First-principles data

amorphous InGaZnO4 cooled from the melt at 270 K/ps, O atom (bonded to 3 In; 1.56 Å from the defect) at interstitial H (charge +1; as a hydroxyl; nearest metals Zn at 2.4 Å, In at 2.6 Å, Ga at 2.6 Å, In at 2.8 Å and In at 2.9 Å) | LAK on r2SCAN geometries (remark: such values missed their lab check; a learned potential made the glass) | C_Q (e²qQ/h) of ¹⁷O 4.24 MHz
amorphous multicomponent oxide with In, Ga and Zn cations in a mole ratio of 1:2:1, O atom (bonded to 1 In and 2 Ga; 3.25 Å from the defect) (the higher in coupling of 2 such) at an O vacancy (charge +2; the missing O was bonded to 2 In and 1 Ga; nearest metals Ga at 2.0 Å, In at 2.0 Å, In at 2.9 Å, In at 3.4 Å and Ga at 3.5 Å) | DFT-r2SCAN (remark: such values missed their lab check; a learned potential made the glass; includes a lasting rearrangement of the glass) | C_Q (e²qQ/h) of ¹⁷O 6.20 MHz | EFG asymmetry parameter η 0.09
In-Ga-O in the amorphous phase (In:Ga at. ratio 1:2), O atom (bonded to 2 In and 2 Ga; 3.03 Å from the defect) at an O vacancy (charge 0; the missing O was bonded to 2 In and 2 Ga; nearest metals Ga at 1.8 Å, In at 1.8 Å, Ga at 2.2 Å, In at 2.8 Å and Ga at 3.5 Å) | HSE06 on r2SCAN geometries (remark: such values missed their lab check; a learned potential made the glass; includes a lasting rearrangement of the glass) | C_Q (e²qQ/h) of ¹⁷O -3.62 MHz